Simulation summary

crystal & space group & functional & remark & result \\
\hline
orthorhombic Ba$_{2}$Hg(BO$_{3}$)$_{2}$ & Aea2 & r2SCAN0 & - & static dielectric constant ε$_{0}$ 7.0 \\
tetragonal MgZn(CN$_{2}$)$_{2}$ & I$\bar{4}$2d & r2SCAN+rVV10 & - & computed electronic band gap 3.64 eV \\
rhombohedral Li$_{4}$ZnGa$_{2}$ & R$\bar{3}$m & r²SCAN & - & K$_{0}$ 43 GPa \\
cubic Sr$_{2}$GaNbO$_{6}$(311) & Fm$\bar{3}$m & r²SCAN & may be polar & surface energy 2.07 J/m^2 \\